First-principles data

HSE06 predicts that LiSrSb (#62) has a calculated band-gap energy of 1.2 eV. r2SCAN+rVV10 predicts that KSiO(OH)<sub>3</sub> (#146) has a calculated band-gap energy of 5.2 eV.